DFT results

BaCaZnAg in Amm2, orthorhombic / DFT-PBEsol / mean density of states in a window of roughly ±0.2 eV centred on E_F: 0.714 states/eV per atom / mean carrier speed at the Fermi energy: 4.070 10⁵ m/s / shear modulus (VRH average): 11.07 GPa / VRH Young's modulus: 29.20 GPa / directionally averaged bare plasma frequency: 3.578 eV / orientation-averaged ρλ product: 19.46 10⁻¹⁶ Ω m²
WAlO4 in C2/m, monoclinic / DFT-r2SCAN / calculated band gap E_g: 1.40 eV
L10 NiFe in P4/mmm, +1.5% uniaxial strain along [100] / DFT (LDA) / mean density of states in a window of roughly ±0.2 eV centred on E_F: 0.793 states/eV per atom / spin polarization around the Fermi energy: -2.68 % / highest spin moment of any atom: 2.293 Bohr magnetons / E_strained − E_unstrained: 2.423 meV atom⁻¹ / uniaxial normal stress (compression negative): 4.687 GPa; vs observed: unstrained Fe0.5Ni0.5 (alloy, Fm-3m): ordered moment = 2.54 μB (single crystal, for Fe, 300 K, disordered, neutron scattering)
Na2YLiI5Br in P1, triclinic / r2SCAN+D3(BJ)-ATM / electron band mass: 1.84 m₀
La4Pt2Si5Ge in Fmm2 / DFT-PBEsol / E_form: -1.00 eV atom⁻¹
Y2RuAl in P4/mmm, tetragonal / DFT-HSE06 / lowest zone-centre optic mode frequency (negative when imaginary): 112.9 cm-1
Ca4TaSbN6 in C2 / PET-OMat-S+D3(BJ) (machine-learned potential) / shear modulus (VRH average): 47.03 GPa / VRH Young's modulus: 124.0 GPa / ω_max(Γ) of the simulation cell: 751.4 cm-1 / Ca2TaN3–Ca2SbN3 mixing energy (C2/c endmembers as reference): 29.46 meV atom⁻¹ / ν_VRH: 0.319 / polycrystalline longitudinal elastic wave velocity v_l: 6.033 km s⁻¹
Ca4AsTe2Cl in I4/mmm / DFT-PBEsol / elastic tensor component C13: 17.41 GPa / elastic tensor component C33: 55.84 GPa / elastic tensor component C44: 17.91 GPa / ν_VRH: 0.242 / polycrystalline longitudinal elastic wave velocity v_l: 4.277 km s⁻¹ / transverse elastic wave velocity in the polycrystal: 2.497 km s⁻¹
CoNiB2 in Amm2, orthorhombic, under 4 GPa pressure / r2SCAN+rVV10 / atomic volume: 7.6 Å³/atom
VCo2Ga in Fm-3m, cubic / DFT (LDA) / magnetic moment: 0.48 Bohr magnetons per atom; vs observed: saturation moment per atom = 0.48 μB (L2_1 Heusler)
NaScTe2 in P63/mmc / DFT-r2SCAN / lowest zone-centre optic mode frequency (negative when imaginary): 21.12 cm-1 / one-third of the trace of the high-frequency dielectric tensor: 7.878 / static refractive index n(0) averaged over directions: 2.807
SrCu2 in P6/mmm, hexagonal, constrained to the SrZn2 lattice / SevenNet-0 (machine-learned potential) / lowest zone-centre optic mode frequency (negative when imaginary): 69.40 cm-1
CaCdAsCl in R-3m, rhombohedral / r2SCAN+D3(BJ) (remark: without LO-TO splitting) / highest-frequency Γ mode without LO–TO splitting: 248 cm-1
MgY2Ag in P4mm, tetragonal / DFT-r2SCAN / unit-cell edge length a: 3.705 Å / lattice constant c: 7.483 Å / theoretical density: 5.011 g cm⁻³ / avg. NN distance r_NN: 3.100 Å
Sc2HfO in Cmmm / SevenNet-0 (machine-learned potential) (remark: without LO-TO splitting) / highest-frequency Γ mode without LO–TO splitting: 322 cm-1
RbS3Br in R3m, rhombohedral / DFT-PBEsol / lowest zone-centre optic mode frequency (negative when imaginary): -81.39 cm-1
NbN in Pm-3m, on the lattice of NbO / DFT-PBEsol / mean density of states in a window of roughly ±0.2 eV centred on E_F: 0.797 states/eV per atom
ScZrRuFe in F-43m, cubic, -1.5% biaxial strain parallel to (001) / DFT-PBEsol / lowest zone-centre optic mode frequency (negative when imaginary): 180.7 cm-1
Zn2HgSTe2 in Imm2, orthorhombic / GW (G0W0@HSE06) / calculated minimum direct energy gap: 1.391 eV
In4BAs4Sb in R3m, rhombohedral / DFT-PBEsol / atomic volume: 26.5 Å³/atom
Zr5Co in P4/mmm, tetragonal, +4.5% shear, axes [100] and [001] / PET-OMat-S (machine-learned potential) (remark: without LO-TO splitting) / highest-frequency Γ mode without LO–TO splitting: 189 cm-1
BaCa2Bi2 in P-3m1, trigonal / revM11 / calculated band gap E_g: 5.39 eV
HfMnRu2 in P4/mmm / DFT-HSE06 (remark: without LO-TO splitting) / highest-frequency Γ mode without LO–TO splitting: 248 cm-1
ordered CuGaSe0.5Te1.5 in C2, monoclinic / DFT-PBEsol (remark: doubtful: the gap is so narrow that the bands may be inverted) / hole effective mass (harmonic mean over directions): 0.108 m₀